Simulation summary

When CuFr2I4 (P21/m, monoclinic) is calculated with r2SCAN+rVV10, the mean atoms-in-molecules (AIM) basin volume for Fr is 43.7 Å3, the mean atoms-in-molecules (AIM) basin volume for Cu is 15.9 Å3 and the mean atoms-in-molecules (AIM) basin volume for I is 50.9 Å3.

When As2Cu3Na3 (R-3m, rhombohedral) is calculated with r2SCAN, the average volume per atom is 19.3 Å³/atom.

When C15H15Hf (P63/m, hexagonal) is calculated with HSE06, the calculated energy band gap is 2.01 eV.

When FeIrRh4 (Pmmm, orthorhombic) is calculated with r2SCAN, the d ln M/d ln V is 1.71 and the B is 265 GPa.

When In8Bi (I4/mmm) is calculated with r2SCAN, the partial DOS of In 5s states at EF per eV and In atom is 0.12, the partial DOS of In 5p states at EF per eV and In atom is 0.31, the partial DOS of Bi 6s states at EF per eV and Bi atom is 0.062 and the partial DOS of Bi 6p states at EF per eV and Bi atom is 0.45.

We ran r2SCAN on Ca3Y5S8 (R-3m) and found that its density of states at the Fermi energy is 0.34 per eV per atom.

We ran r2SCAN on Al2Y3Zn (P-3m1, trigonal) and found that its E_form is -0.43 eV atom⁻¹.

We ran r2SCAN+U+rVV10 shifted to the HSE06 gap on MgFeBr4 (C2/m) and found that its static index of refraction (electronic only) is 1.92, its optical dielectric constant is 3.70, its refractive index at 589 nm is 1.97, its long-wavelength birefringence is 0.062, its Δn(589 nm) is 0.073 and its constringence is 28.

We ran r2SCAN+rVV10 on Cl7RbSb2 (P-1, triclinic) and found that its average volume per atom is 29.6 Å³/atom.

We ran r2SCAN+U on CoO5RuSr (C2/c, monoclinic) and found that its effective valence band density of states (300 K) is 2.7e+20 cm^-3, its energy separation to the next valence band of the same spin is 0.30 eV and its separation of the valence-band edges of the two spin channels is 0.73 eV.

We ran r2SCAN on AlFeGa (I4mm, tetragonal) and found that its bulk modulus K is 123 GPa.

We ran r2SCAN + spin-orbit coupling on C16H12N2S3 (P-1, triclinic) and found that its valence-band spin splitting is 0.00 meV, its valence-band spin-splitting strength αv is 0.00 eV Å, its conduction-band spin splitting is 0.00 meV and its spin-splitting parameter α of the conduction band is 0.00 eV Å.